Calculated properties

- amorphous InGaZnO4, 13 O atoms (those within 4 Å of the defect) at an O vacancy (charge 0; the missing O was bonded to 2 In and 1 Ga; nearest metals Ga at 1.7 Å, In at 1.9 Å, In at 2.7 Å, In at 3.5 Å and In at 3.6 Å): DFT-r2SCAN (remark: not checked against measurements; a learned potential made the glass) mean initial-state O 1s binding-energy shift (relative to the same atoms without the defect) -0.02 eV